First-principles data

| Formula | Case | Functional | Remark | Result |
|---|---|---|---|---|
| the first transition state in the aqueous cleavage of the Si-Sb bond of SiH2(OH)-SbH2 (a cluster model of antimony-doped silicon) by water (helped by NH3) | 3 further explicit waters, etchant at 1 mol/L, associative path; at this point: Si-O forms and H transfer | ωB97M-V/SMD//B3LYP-D4 | - | bond order (Wiberg) of the Si–Sb linkage to the departing fragment 0.95; intrinsic atomic orbital (IAO) charge on the Si center 0.86 e; IAO charge on the leaving Sb 0.12 e; Wiberg bond index of the forming Si–O bond 0.34 |
| second transition state in the aqueous oxidation of the Si-Sb bond of SiH2(OH)-SbH2 (a cluster model of antimony-doped silicon) by H2O2 with F⁻ | 3 further explicit waters, etchant at 1 mol/L, its parts already together, multistep oxidation; at this point: Si-Sb breaks | ωB97M-V/SMD//B3LYP-D4 | the vibrations don't confirm a saddle | bond order (Wiberg) of the Si–Sb linkage to the departing fragment 0.12; intrinsic atomic orbital (IAO) charge on the Si center 1.35 e; IAO charge on the leaving Sb -0.56 e |
| first transition state in the aqueous oxidation of the Si-Sb bond of SiH2(OH)-SbH2 (a cluster model of antimony-doped silicon) by H2O2 with F⁻ | 3 further explicit waters, etchant at 1 mol/L, its parts already together, multistep oxidation; at this point: Si-O forms and H transfer | ωB97M-V/SMD//B3LYP-D4 | - | bond order (Wiberg) of the Si–Sb linkage to the departing fragment 0.95; intrinsic atomic orbital (IAO) charge on the Si center 0.86 e; IAO charge on the leaving Sb 0.14 e; Wiberg bond index of the forming Si–O bond 0.28 |
| first intermediate in the aqueous cleavage of the Si-Sb bond of SiH2(OH)-SbH2 (a cluster model of antimony-doped silicon) by F⁻ with NH4⁺ | 3 further explicit waters, etchant at 1 mol/L, its parts already together, associative path; at this point: adduct | ωB97M-V/SMD//B3LYP-D4 | - | bond order (Wiberg) of the Si–Sb linkage to the departing fragment 0.65; intrinsic atomic orbital (IAO) charge on the Si center 1.13 e; IAO charge on the leaving Sb -0.20 e; Si-F Wiberg bond order (new bond) 0.42 |